{"formula": "rhombohedral CdO4Sc2", "sg": "R3m", "xc": "r²SCAN+D3(BJ)-ATM", "hole conductivity effective mass (directional harmonic mean) [m_e]": 1.650}
{"formula": "cubic AlSiTa6", "sg": "Pm-3", "xc": "PBEsol", "remark": "without LO-TO splitting", "highest-frequency Γ mode without LO–TO splitting [cm^-1]": 307}
{"formula": "Y2SiGe3", "sg": "C2221", "xc": "PBEsol", "V/N [A^3/atom]": 20.5}
{"formula": "monoclinic B4Ni3W", "sg": "Cm", "xc": "r²SCAN", "N(E) within ~0.4 eV of EF [states/eV per atom]": 0.397, "maximum zone-centre phonon frequency ω_max of the modelled cell [cm^-1]": 776.1, "enthalpy of mixing ΔH_mix from the Cmcm end members WB and NiB [meV/atom]": 98.81}
{"formula": "rhombohedral HLi", "sg": "R3m", "case": "(0001) biaxial strain, ε∥ = -4.5%, ε⊥ = 0", "xc": "BEEF-vdW", "theoretical Eg [eV]": 3.66}
{"formula": "rhombohedral CdO3Sn", "case": "+1.2% isotropic strain within the (10-10) plane", "xc": "PBEsol", "remark": "doubtful", "static dielectric constant κ": 13.3}
{"formula": "orthorhombic As2B4PSb", "sg": "Pmm2", "xc": "PBEsol", "S-wave velocity of the polycrystalline material [km/s]": 4.863, "θD from the mean sound velocity [K]": 660.3}
{"formula": "rhombohedral AgCl5Na4", "sg": "R-3m", "xc": "HSE06", "V/N [A^3/atom]": 22.5}
{"formula": "trigonal Ge8Si3Sn", "sg": "P3m1", "xc": "PET-OMAD-S (machine-learned potential)", "remark": "without LO-TO splitting", "highest-frequency Γ mode without LO–TO splitting [cm^-1]": 380}
{"formula": "MoPd2", "sg": "Immm", "xc": "PBEsol", "lowest ω_opt(Γ) (< 0 if imaginary) [cm^-1]": 142.5}
{"formula": "tetragonal Al3Mn4Si", "sg": "P4/mmm", "xc": "PBEsol", "N(E) within ~0.2 eV of EF [states/eV per atom]": 0.834, "DOS spin polarization near EF [%]": -67.72, "largest atomic spin magnetic moment [Bohr magnetons]": 1.940}
{"formula": "trigonal Ga3Hg3I3SeTe2", "sg": "P31m", "xc": "r²SCAN+D3(BJ)", "V/N [A^3/atom]": 32.1}
{"formula": "rhombohedral AuLaO2", "sg": "R-3m", "xc": "optPBE-vdW", "theoretical minimum direct band gap [eV]": 2.803}
{"formula": "BaY2O4", "sg": "Fd-3m", "xc": "r²SCAN", "remark": "without LO-TO splitting", "highest-frequency Γ mode without LO–TO splitting [cm^-1]": 565}
{"formula": "trigonal Cs6OTe2", "sg": "P-3m1", "xc": "r²SCAN", "formation energy [eV/atom]": -1.24}
{"formula": "cubic AuGeSb", "sg": "P2_13", "xc": "PBEsol", "theoretical Eg [eV]": 0.00}
{"formula": "trigonal BiGaO6W", "sg": "P312", "xc": "PET-OMat-S (machine-learned potential)", "elastic constant C44 [GPa]": 63.29, "ν_VRH": 0.308, "polycrystalline P-wave velocity [km/s]": 5.250, "S-wave velocity of the polycrystalline material [km/s]": 2.766, "θD from the mean sound velocity [K]": 389.1}
{"formula": "cubic AuLaPdY", "sg": "F-43m", "case": "constrained to the LaYIrPd lattice", "xc": "rVV10", "N(E) within ~0.2 eV of EF [states/eV per atom]": 0.828, "average Fermi velocity [10⁵ m/s]": 4.420}
{"formula": "cubic GaMgZn", "sg": "F-43m", "xc": "GAM", "θD from the mean sound velocity [K]": 235.4}
{"formula": "cubic RhSn2", "sg": "Fm-3m", "xc": "RPA@r²SCAN", "formation energy [eV/atom]": -0.44}
{"formula": "tetragonal Al3InP4", "sg": "I-42m", "xc": "DD-RSH-CAM", "theoretical minimum direct band gap [eV]": 2.426}
{"formula": "Sn2HfO4", "sg": "P42/mbc", "xc": "r²SCAN+rVV10", "V/N [A^3/atom]": 16.9}
{"formula": "trigonal BiInSr", "sg": "P3m1", "xc": "HSE06", "theoretical Eg [eV]": 0.25}
{"formula": "hexagonal GePd2", "case": "+1% isotropic strain within the (0001) plane", "xc": "r²SCAN+SOC", "N(E) within ~0.2 eV of EF [states/eV per atom]": 0.236, "E(ε) − E(0) [meV/atom]": 1.356, "mean in-plane stress (negative in compression) [GPa]": 1.326}